{"compound": "BaSnHf2O6", "space_group": "Fm-3m", "method": "r2SCAN+rVV10", "average electron effective mass [mₑ]": 0.37}
{"compound": "In₂S₃ (diindium trisulfide)", "space_group": "Cc, No. 9", "system": "under uniaxial strain of -4.5% in the [010] direction, other dimensions fixed", "method": "HSE06", "calculated direct band gap [eV]": 2.757, "harmonic mean of the directional hole effective masses [mₑ]": 0.966, "energy relative to the unstrained structure [meV/atom]": 7.601, "stress along the uniaxial loading direction (positive for tension) [GPa]": -2.031, "measured": "unstrained In2S3 (β, I41/amd): smallest direct gap = 2.0 eV (300 K, optical)"}
{"compound": "Ba₄Sn₃Ge₉", "space_group": "Cm, No. 8", "system": "under uniaxial strain of +1.6% in the [001] direction, other dimensions fixed", "method": "r²SCAN", "average nearest-neighbor distance ⟨dNN⟩ [Å]": 2.829, "min. Ba–1NN distance [Å]": 3.390, "longest Ba bond length in the first coordination shell [Å]": 4.353}
{"compound": "MgCdZn₂O₄", "space_group": "Cmmm, No. 65", "method": "PBEsol", "remark": "doubtful", "harmonic mean of the directional hole effective masses [mₑ]": 0.801}
{"compound": "IrPt₂PdSi₄", "space_group": "Pm, No. 6", "system": "(010) plane strained biaxially by -1%", "method": "r²SCAN", "electronic DOS in a window of about ±0.2 eV centered on the Fermi energy [states/eV per atom]": 0.218, "energy relative to the unstrained structure [meV/atom]": 2.595, "average in-plane stress (tensile positive) [GPa]": -2.861}
{"compound": "Cr2Te2BrI", "space_group": "Pmm2", "system": "spins ferromagnetic", "method": "HSE06", "calculated band gap [eV]": 0.00}
{"compound": "CaCuFeP2", "space_group": "I-4m2", "method": "PBEsol", "remark": "not the ground state", "bulk modulus [GPa]": 106}
{"compound": "Ba₅Al₆", "space_group": "P-6m2, No. 187", "method": "HSE06", "minimum optical phonon frequency ω_min at the Γ point (imaginary modes negative) [cm-1]": 50.66}
{"compound": "Fe₅Ni₆Al", "space_group": "Immm, No. 71", "method": "PBEsol", "E_f [eV atom⁻¹]": -0.15}
{"compound": "YNi2Ge2", "space_group": "P4/nmm", "system": "on the lattice of YPt2Ge2", "method": "PBEsol", "electronic DOS in a window of about ±0.2 eV centered on the Fermi energy [states/eV per atom]": 0.674}
{"compound": "Mo2Ru", "space_group": "P-3m1", "method": "MACE-MPA-0 (machine-learned potential)", "Hill-averaged shear modulus GH [GPa]": 38.93, "VRH Young's modulus [GPa]": 111.6, "elastic stiffness constant C11 [GPa]": 385.8, "elastic stiffness constant C12 [GPa]": 264.6, "elastic stiffness constant C13 [GPa]": 215.3, "elastic stiffness constant C33 [GPa]": 353.7}
{"compound": "La₂ScO₂", "space_group": "I4/mmm, No. 139", "method": "PBEsol", "E_f [eV atom⁻¹]": -2.01}
{"compound": "Hg₂Sn₂SeTe₃", "space_group": "C2/m, No. 12", "method": "LDA", "remark": "doubtful: it includes the strain energy of another functional's geometry", "E_f [eV atom⁻¹]": -0.19}
{"compound": "K2TlAs", "space_group": "Amm2", "method": "r²SCAN", "crystallographic density Dx [g/cm³]": 4.114, "average nearest-neighbor distance ⟨dNN⟩ [Å]": 3.134, "cell length a [Å]": 4.359, "unit-cell parameter b [Å]": 5.197, "length of lattice vector c [Å]": 12.74, "mean distance between the potassium site and the 15 closest atoms [Å]": 3.993}
{"compound": "ScGaAl₂N₄", "space_group": "Cm, No. 8", "method": "RPA@r2SCAN", "E_f [eV atom⁻¹]": -1.33}
{"compound": "V2Si", "space_group": "I4/mcm", "method": "PBEsol+DMFT", "calculated band gap [eV]": 0.00}
{"compound": "W6NiGa", "space_group": "Pm-3", "system": "+2.4% biaxial strain in the (110) plane", "method": "r²SCAN", "electronic DOS in a window of about ±0.2 eV centered on the Fermi energy [states/eV per atom]": 0.559, "energy relative to the unstrained structure [meV/atom]": 24.44, "average in-plane stress (tensile positive) [GPa]": 10.51}
{"compound": "Ba₂Au₂Zn", "space_group": "C2/m, No. 12", "system": "(001) plane strained biaxially by +0.8%", "method": "r²SCAN", "cell volume per atom [Å3/atom]": 30.6}
{"compound": "Ag₂CrGaO₄", "space_group": "C2/m, No. 12", "method": "PBEsol", "average electron effective mass [mₑ]": 0.67}
{"compound": "Cu7Sb", "space_group": "Fm-3m", "method": "r2SCAN-L", "electronic DOS in a window of about ±0.2 eV centered on the Fermi energy [states/eV per atom]": 0.344}
{"compound": "TiBi₂FeO₆", "space_group": "R3, No. 146", "method": "PBEsol", "cell length a [Å]": 5.612, "length of lattice vector c [Å]": 13.57, "crystallographic density Dx [g/cm³]": 8.313, "average nearest-neighbor distance ⟨dNN⟩ [Å]": 2.034}
{"compound": "Cr3HfCN3", "space_group": "P4/mmm", "method": "r²SCAN", "crystallographic density Dx [g/cm³]": 8.073, "average nearest-neighbor distance ⟨dNN⟩ [Å]": 2.148, "cell length a [Å]": 4.295, "length of lattice vector c [Å]": 4.332, "mean distance between the chromium site and the 6 closest atoms [Å]": 2.154}
{"compound": "LaAuSbBi", "space_group": "Pmm2, No. 25", "system": "-2% [001] uniaxial strain", "method": "r²SCAN", "cell volume per atom [Å3/atom]": 27.2}
{"compound": "Ta₂Se₃", "space_group": "P2₁/m, No. 11", "system": "(001) plane strained biaxially by -1.5%", "method": "HISS", "cell volume per atom [Å3/atom]": 19.5}